Computed values

crystal & space group & system & theory & remark & result \\
\hline
LaZnGe3 & I-4m2 & - & DFT (PBEsol) & - & formation enthalpy -0.34 eV per atom \\
ordered ScAuSn0.75Ge0.25 & No. 215 & - & DFT (PBEsol) & - & formation enthalpy -0.80 eV per atom \\
Zn3Se2Te & No. 156 & - & hybrid DFT (HSE06) & - & calculated minimum direct energy gap 1.535 eV \\
AgNi3Co2 & No. 123 & - & DFT (r2SCAN) & - & DOS near EF (about ±0.2 eV) 0.807 states/eV per atom; spin polarisation of the electronic states near the Fermi level -67.63 %; largest local spin magnetic moment μ_spin 2.058 Bohr magnetons \\
AgZnAu10 & No. 12 & - & HSE03 & - & calculated band-gap energy 0.00 eV \\
TiMn2CdO6 & No. 146 & constrained to the CdMn2SnO6 lattice & DFT (PBEsol) & without LO-TO splitting & highest-frequency Γ mode without LO–TO splitting 586 cm^-1 \\
GaAlB2N4 & Cm & - & DFT (r2SCAN) & without LO-TO splitting & highest-frequency Γ mode without LO–TO splitting 963 cm^-1 \\
SnSi2 & I-4m2 & - & DFT (r2SCAN) & - & lattice constant a 4.105 Å; unit cell dimension c 17.53 Å; crystallographic density Dx 3.932 g cm⁻³; mean nearest-neighbour distance 2.493 Å; minimum distance from Si to its nearest neighbors 2.419 Å; longest center-to-vertex distance in the Si coordination polyhedron 2.578 Å \\
Cu3LiSSe & No. 156 & - & PET-OMAD-S (machine-learned potential) & - & formation enthalpy -0.27 eV per atom \\
HgCdSe2 & Pmc21 & - & DFT (PBEsol) & without LO-TO splitting & highest-frequency Γ mode without LO–TO splitting 188 cm^-1 \\
AuAgRh2Hf8 & No. 139 & - & DFT (LDA) & - & formation enthalpy -0.47 eV per atom \\
L21 InPd2Sc & - & constrained to the TiPd2In lattice & BEEF-vdW & - & lowest zone-center optical phonon frequency (negative if imaginary) 112.8 cm^-1 \\